Computed values

- orthorhombic calcium aluminum nitride (Ca3AlN3) [Cmce, no. 64]: r²SCAN shifted to the HSE06 gap refractive index at long wavelengths 2.22, electronic permittivity 4.94, refractive index at 589 nm 2.31, birefringence at long wavelengths 0.036, birefringence at 589 nm 0.043, Abbe number 18
- orthorhombic barium samarium oxide (BaSm2O4) [Pnma, no. 62]: r²SCAN shifted to the HSE06 gap refractive index at long wavelengths 1.98, electronic permittivity 3.91, refractive index at 589 nm 2.01, birefringence at long wavelengths 0.031, birefringence at 589 nm 0.033, Abbe number 39
- rhombohedral cesium cadmium nitrite [R3, no. 146]: r²SCAN shifted to the HSE06 gap refractive index at long wavelengths 1.72, electronic permittivity 2.95, refractive index at 589 nm 1.75, birefringence at long wavelengths 0.011, birefringence at 589 nm 0.010, Abbe number 32
- Na3TbBi2Se6 [C2/m]: r²SCAN+rVV10 shifted to the HSE06 gap refractive index at long wavelengths 2.87, electronic permittivity 8.21, refractive index at 589 nm 3.24, birefringence at long wavelengths 0.233, birefringence at 589 nm 0.369, onset of direct absorption at 1 per μm 2.89 eV